Simulation summary

compound, symmetry, system, theory, remark, result
gas-phase dissociative ionization e⁻ + AlMe2(SiCl3) → AlMe(SiCl3) + CH3⁺ + 2 e⁻, -, -, PBE0-D3(BJ)//ωB97X-D3(BJ), not checked against measurements, thermochemical onset at 0 K 13.32 eV
monoclinic Ga2O3, -, "lithium-lithium pair (Li_Ga–Li_Ga), lowest-energy structure taken separately for each charge", r²SCAN, the pair may not be bound; the supercell may bias an open shell's anisotropy; not checked against measurements, "lowest eigenvalue of the elastic dipole tensor in charge state -3, with the Fermi level at the VBM (positive for lattice expansion) 4.8 eV; intermediate principal component of the defect elastic dipole in charge state -3, Fermi energy at the valence-band maximum, positive for a defect that expands the host 6.0 eV; largest principal elastic dipole component, q = -3, Fermi level referenced to and set at the VBM (positive sign for lattice dilation) 7.0 eV"
Ru(10-10) with one Ru atom 4.6 Å below the surface replaced by Al, -, -, rev-vdW-DF2, this method missed its lab check on pure metals, Al-for-Ru substitution energy vs. solid aluminum and ruthenium -0.59 eV
Si, Fd-3m, "cleavage fracture along a (111) sheet of He_i defects, He areal density 1.95 nm⁻², i.e. 1 per 4 in-plane primitive cells, uncharged cell, interlayer spacing 2.36 Å at the cut", r²SCAN, not checked against measurements, "rigid ΔW_sep per He atom (doped minus pure crystal) -0.60 eV; maximum traction under rigid separation 21.3 GPa; change in peak cohesive stress (σ_max − σ_max,pure)/σ_max,pure -4.3 %"
monoclinic HfO2, P21/c, "substitutional indium impurity at the hafnium site, charge 0, spin 1/2, about C1 symmetry, nucleus: O with 3 Hf at 2.16 to 2.25 Å and 1 In at 2.22 Å, 2.62 Å from the atom with the most spin", DD-PBE0 on HSE06 geometries, "a lower, rearranged state exists", isotropic ¹⁷O hyperfine constant A_iso -1.03 MHz; ¹⁷O anisotropic HFCC A_aniso (A∥ = A_iso + 2A_aniso) -3.91 MHz; e²qQ/h for ¹⁷O -1.24 MHz; site spin magnetisation (Voronoi-cell integration) 0.021 electrons
wurtzite GaN, P63mc, "interstitial Ga, charge +2, spin 1/2, about C3v symmetry, nucleus: N with 4 Ga at 1.93 to 1.95 Å, 5.85 Å from the atom with the most spin, mean of 3 alike", PBEsol on HSE06 geometries, -, a_iso(¹⁴N) 4.22 MHz; b(¹⁴N) in A∥ = a + 2b 0.41 MHz; site spin magnetisation (Voronoi-cell integration) 0.009 electrons
interstitial H in amorphous In-W oxide (In:W = 14:1), -, "charge -1, with H bonded to In at 1.89 Å, In at 1.94 Å, and 2.56 Å from the nearest O", r²SCAN, a learned potential made the glass; this method's wavenumbers just missed their lab check, largest harmonic wavenumber of the hydrogen vibrations 1411 cm^-1; Q_B(H) -0.46 e
transition state of oxygen in-diffusion at the aluminum-terminated Al3Ti(110) surface, -, "the most weakly bound atom of an adsorbed layer of 10.0 O atoms/nm² (7 per cell), with the others left on the surface, between its most stable site up to 2.15 Å deep and that 2.15 to 5 Å deep", rev-vdW-DF2, "the layer reconstructs the surface, and other reconstructions may be lower", "greatest distance moved by a host atom under the combined influence of the cell's O atoms 0.49 Å; E_strain of the host lattice (whole cell, due to all O atoms) 1.64 eV"
4H-SiC, -, "interstitial titanium atom, 4H polytype, charge 0, spin 1, about Cs symmetry, nucleus: Si with 4 C at 1.79 to 1.99 Å and 1 Ti at 2.22 Å, 2.22 Å from the atom with the most spin, mean of 2 alike", PBEsol on HSE06 geometries, the ground state is unsure; the isotropic part lacks core polarization, Fermi-contact hyperfine coupling a for silicon-29 -11.6 MHz; ²⁹Si anisotropic hyperfine parameter b (with A∥ = a + 2b) -2.11 MHz
interstitial H in amorphous In-Ga-Zn oxide (In:Ga:Zn = 3:1:2), -, 168-atom sample no. 1, HSE06, a learned potential made the glass; not checked against measurements; the RPA puts such levels lower in energy, depth of the (+1/-1) level below the conduction band edge with each charge state at its most stable site and only the hydride counted at -1 -1.13 eV; energy separation E_C − E_T for the +1/-1 transition between the lowest-energy sites of the two charge states -1.01 eV
wurtzite GaN co-doped with Mg (16.7% of cation sites) and Ge (16.7% of cation sites), -, "σ = 0, monodomain, single SQS configuration, Ga32Mg8Ge8N48", r2SCAN+rVV10, this method missed its lab check, "piezoelectric strain constant d33 3.4 pm/V; piezoelectric strain constant d31 -1.7 pm/V; piezoelectric strain constant d15 -3.4 pm/V; d33,f of a substrate-clamped film along the c axis 2.52 pm/V"
the product complex of the gas-phase silylation Ir(CH2CHCH2)(CO)3 + Si2H6 → Ir(SiH3)(CO)3 + SiH3CH2CHCH2, -, singlet, ωB97X-D3(BJ), -, molar entropy at 298 K and 1 bar referenced to the isolated reactants -169.9 J/(mol K); q_Hirshfeld (first reactant fragment) 0.06 e